clean (0001) surface of ruthenium, reaction Hf(NMe2)4 → C8H23HfN4* + H* (by C-H scission; Hf(NMe2)4 = tetrakis(dimethylamido)hafnium) at a full inhibitor layer of CF3C2H4SH (bound by CF3C2H4SH → C3H4SF3* + ½ H2; 5.7 per nm²), less one molecule per cell,, supercell area 1.57 nm², p_gas = 10 Pa | transition-state theory on r²SCAN+rVV10 (remark: not checked against measurements; an unconfirmed saddle; the reference layer relaxed to a lower form; with estimated vibrations) | Arrhenius activation energy for reaction from the adsorbed state (250 °C) 1.49 eV | log10 A (s⁻¹), reaction from the adsorbed state, 250 °C 8.6 | log k (base 10, k in s⁻¹) for the surface reaction from the adsorbed state at 250 °C -5.8 | base-10 logarithm of the reactive sticking coefficient, 250 °C -20.4
clean (111) surface of copper, reaction SiH2(NEt2)2 → C8H21N2Si* + H* (by C-H scission; SiH2(NEt2)2 = bis(diethylamino)silane) at a full inhibitor layer of butanethiol (bound by BuSH → C4H9S* + ½ H2; 6.1 per nm²), supercell area 1.48 nm², p_gas = 10 Pa | transition-state theory on r²SCAN+rVV10 (remark: not checked against measurements; a surface atom is drawn up, over an unknown barrier; from a constrained structure, not a true saddle; with estimated vibrations) | Arrhenius activation energy for reaction from the adsorbed state (250 °C) 3.36 eV | log10 A (s⁻¹), reaction from the adsorbed state, 250 °C 12.2 | log k (base 10, k in s⁻¹) for the surface reaction from the adsorbed state at 250 °C -20.1 | base-10 logarithm of the reactive sticking coefficient, 250 °C -35.6
clean (100) surface of TiN, reaction [C2H2N3]* + Mo(CO)6 → [C2H2N3]Mo(CO)5* + CO at a full inhibitor layer of 1,2,4-triazole (bound by triazole → C2H2N3* + ½ H2; 5.6 per nm²), supercell area 1.78 nm², p_gas = 10 Pa | transition-state theory on rev-vdW-DF2//r²SCAN+rVV10 (remark: not checked against measurements; from a constrained structure, not a true saddle; with estimated vibrations) | Arrhenius activation energy for reaction from the adsorbed state (250 °C) 1.11 eV | log k (base 10, k in s⁻¹) for the surface reaction from the adsorbed state at 250 °C -0.1 | log10 of the backward rate constant (s⁻¹) at 250 °C 5.4 | base-10 logarithm of the reactive sticking coefficient, 250 °C -12.4
(-111) facet of monoclinic HfO2 bearing 2.3 terminal and 2.3 bridging hydroxyl (OH) groups per square nanometer, reaction [C4H9S]* + HfCl4 → Cl* + [C4H9S]HfCl3* at a full inhibitor layer of butanethiol (bound by BuSH + OH* → C4H9S* + H2O; 3.8 per nm²), supercell area 1.31 nm², p_gas = 10 Pa | transition-state theory on ωB97M-V//r²SCAN+rVV10 (remark: not checked against measurements; from a constrained structure, not a true saddle; the top may be a constrained point on the way into the layer; the top of the way in, as none of the reaction's own was located; with estimated vibrations) | Arrhenius activation energy for reaction from the adsorbed state (250 °C) 0.80 eV | log k (base 10, k in s⁻¹) for the surface reaction from the adsorbed state at 250 °C 6.3 | log10 of the site-normalised forward rate (s⁻¹) at 250 °C, reverse step neglected 3.1
clean (110) surface of tungsten, reaction [C6H5N]H* + Zr(NMe2)4 → [C6H5N]Zr(NMe2)3* + HNMe2 (Zr(NMe2)4 = tetrakis(dimethylamido)zirconium) at a full inhibitor layer of aniline (bound by aniline → C6H6N* + ½ H2; 2.7 per nm²), supercell area 1.48 nm², p_gas = 10 Pa | transition-state theory on rev-vdW-DF2//r²SCAN+rVV10 (remark: not checked against measurements; with estimated vibrations) | Arrhenius activation energy for reaction from the adsorbed state (250 °C) 0.84 eV | log k (base 10, k in s⁻¹) for the surface reaction from the adsorbed state at 250 °C -0.1 | log10 of the backward rate constant (s⁻¹) at 250 °C 3.9 | base-10 logarithm of the reactive sticking coefficient, 250 °C -12.0